Simulation summary

According to MS1, tetragonal SrNi3O4 (#123) has a magnetic moment per atom of 0.3 μ_B/atom. According to GGA-PBEsol, tetragonal SmSF (#129) has a magnetic moment per atom of 1.7 μ_B/atom. At the HSE level, monoclinic Co4Pt3Mn2 (#12) (-3.6% biaxial strain parallel to (001), zero out-of-plane strain) shows a magnetic moment per atom of 1.8 μ_B/atom. At the r²SCAN level, BaTi2InO6 (Cm) (on the lattice of BaTi2AlO6) shows a magnetic moment per atom of 0.1 μ_B/atom. At the GGA-PBEsol level, orthorhombic Hf2TiCrN4 (#25) (remark: doubtful: the k-mesh, or the interpolation on it, may be too coarse) shows a magnetic moment per atom of 0.2 μ_B/atom. According to GGA-PBEsol, TiMo2Co (Imm2) (spins up-up-down-down) has a magnetic moment per atom of 0.0 μ_B/atom. According to HISS, tetragonal Gd2O2Te (#139) has a magnetic moment per atom of 2.8 μ_B/atom. At the GGA-PBEsol level, Co6CuAg (Pmm2) shows a magnetic moment per atom of 1.3 μ_B/atom. According to r²SCAN, tetragonal MnIrCoAl (#93) has a magnetic moment per atom of 1.1 μ_B/atom. According to TM, trigonal SnTaVS6 (#162) (remark: not the ground state) has a magnetic moment per atom of 0.1 μ_B/atom. According to SCAN+rVV10, orthorhombic Co2Ag3Cu3 (#38) has a magnetic moment per atom of 0.5 μ_B/atom. At the HISS level, orthorhombic SrNdPd2As2 (#44) shows a magnetic moment per atom of 0.5 μ_B/atom. According to LDA, hexagonal EuMg5 (#191) has a magnetic moment per atom of 1.2 μ_B/atom. According to vdW-DF2, rhombohedral Cr3MnSe8 (#166) (under biaxial strain of -1.5% in the (0001) plane) has a magnetic moment per atom of 0.8 μ_B/atom. According to HSE, Mn6ZnSiN2 (P4/mmm) has a magnetic moment per atom of 1.6 μ_B/atom. According to LDA+U, tetragonal GdSc2ZnN (#123) (under an applied pressure of 2.5 GPa) has a magnetic moment per atom of 1.5 μ_B/atom. At the GGA-PBEsol level, GdHgGa (P63/mmc) shows a magnetic moment per atom of 2.5 μ_B/atom. According to HSE, orthorhombic BaAu2VSe4 (#23) (FM) has a magnetic moment per atom of 0.1 μ_B/atom. At the HSE level, trigonal KNiGaF6 (#149) shows a magnetic moment per atom of 0.2 μ_B/atom. At the rVV10 level, C10H2CuF12O4 (P-1) (at 3 GPa) shows a magnetic moment per atom of 0.0 μ_B/atom. At the PBEsol+U level, ZrCrSb (Pnma) (+1.6% uniaxial strain along [010]) shows a magnetic moment per atom of 0.0 μ_B/atom. At the GGA-PBEsol level, monoclinic Li7Mn5O12 (#10) shows a magnetic moment per atom of 0.5 μ_B/atom. At the HSE level, orthorhombic BaCr2O5 (#59) (+1.5% axial strain in the [001] direction) shows a magnetic moment per atom of 0.0 μ_B/atom. According to WC+U, Ag2CrS2F (P-3m1) (spins parallel) has a magnetic moment per atom of 0.5 μ_B/atom. According to ωB97X, Cs2LiCrH6 (P-3m1) (spins alternating (0001) planes) has a magnetic moment per atom of 0.0 μ_B/atom. At the HSE level, Pu (Fm-3m) (remark: not the ground state) shows a magnetic moment per atom of 5.6 μ_B/atom. According to PBEsol+SOC, BaSrLaFeO6 (F-43m) (remark: not the ground state) has a magnetic moment per atom of 0.3 μ_B/atom. According to HSE, LaFe3O4 (Pm-3n) has a magnetic moment per atom of 1.4 μ_B/atom. At the HISS level, K2PuCl6 (P-3m1) shows a magnetic moment per atom of 0.4 μ_B/atom. According to r²SCAN, tetragonal LaMnTiSi2 (#119) (constrained to the LaMnTiGe2 lattice) (remark: doubtful) has a magnetic moment per atom of 0.5 μ_B/atom. According to HSE, cubic MnHfF6 (#225) (↑↑↓↓ spin order) has a magnetic moment per atom of 0.0 μ_B/atom. At the GGA-PBEsol level, monoclinic Co3Cu7 (#8) (constrained to the Rh3Cu7 lattice) shows a magnetic moment per atom of 0.5 μ_B/atom.